Computed values

| formula | space group | case | method | remark | result | measured |
|---|---|---|---|---|---|---|
| RuIr | P-6m2 | - | PET-MAD-S 1.6 (machine-learned potential) | - | formation energy -0.04 eV/atom | - |
| (11-20)-oriented GaAlN2 surface | P3m1 | 4.8 Å film | HSE06@PBE | - | ionization potential 6.33 eV | - |
| YSc2AlN4 | Pmmm | - | GGA-PBEsol | doubtful: it includes the strain energy of another functional's geometry | energy of mixing from YSc3N4 and YAl3N4 in the Pmmm structure 11.81 meV/atom | - |
| GeSi2 | P-3m1 | - | GGA-PBEsol | - | volume 21.0 Å³/atom | - |
| Fe3Sn | - | (0001) slab, about 8 Å thick | GGA-PBEsol | - | work function 4.64 eV | - |
| L10 FeNi | P4/mmm | - | GGA-PBEsol | - | lattice constant a 2.483 Å; lattice constant c 3.530 Å; density 8.739 g/cm³; mean distance to the nearest neighbour 2.483 Å; shortest distance between two atoms 2.483 Å | a = 2.533, c = 3.582 Å (tetrataenite, tetraauricupride type, primitive tetragonal cell, Z=1); FeNi (tetrataenite, P4/mmm): density = 8.275 g/cm³ (calculated from cell) |
| CdZnSSe | P3m1 | (11-20) surface, 8.2 Å film | r²SCAN | - | ionization potential 6.16 eV | - |
| CdSnS3 | R-3 | (11-20) surface, 13.2 Å film | GGA-PBE | - | mean distance to the nearest neighbour 2.503 Å; distance between the film's outermost nuclei 12.91 Å; shortest distance between two atoms 2.409 Å | - |
| (11-20)-oriented CoAgCu surface | P3m1 | 6.6 Å film | GGA-PBEsol | not the ground state | work function 4.45 eV | - |
| TiHfCN | P4/mmm | C_{N}^× defect, under +0.5% of biaxial strain in the (001) plane (on the ordered crystal's own axes), 32-atom cell | GGA-PBE | - | density of states within about 0.4 eV of the Fermi level 0.264 states/eV per atom | - |
| CsSbO3 | Pm-3m | - | r²SCAN | - | volume 14.1 Å³/atom | - |
| Hf2GaSb3 | P-4m2 | Pb_{Ga} defect, 1 in 4 | r²SCAN | - | substitution energy 1.24 eV | - |